Simulation summary

r2SCAN+rVV10 predicts that an m-HfO2 (-101) slab in vacuum (P21/c, 8 cation layers) (top and bottom surfaces each with 1 × (3 O exchanged for 2 N) per 35 Å² cell) (remark: not checked against measurements; the k-mesh can miss a band edge) has a mean IE of the two faces of 6.47 eV, a mean electron affinity of the two faces of 2.27 eV and a calculated E_gap (counting any surface states) of 4.19 eV.
HSE06 on r2SCAN+rVV10 geometries gives a T-phase (P42/nmc) Hf0.5Zr0.5O2 (001) film with 6 layers of metal ions and vacuum on both sides (indexed with a = 3.6 Å, b = 3.6 Å, c = 5.2 Å, alternating Hf/Zr layers, no adsorbates) (remark: this method missed its lab check; the k-mesh can miss a band edge) an ionization energy (IE) from the bulk VBM to the mean vacuum level of the two faces of 8.94 eV.
r2SCAN+rVV10 gives a polar o-phase (Pca21) ZrO2 (101) film with 8 layers of metal ions and vacuum on both sides (P along c, 1 Cl⁻ added to the P+ surface and 1 H⁺ to the P− surface per 37 Å²) (remark: the same calculation in HSE06 missed its lab check; sensitive to the arrangement of H; the k-mesh can miss a band edge) a bulk-referenced IP on the positive side of the polarization of 7.30 eV and an ionization energy from the bulk VBM at the negative polar surface of 6.15 eV.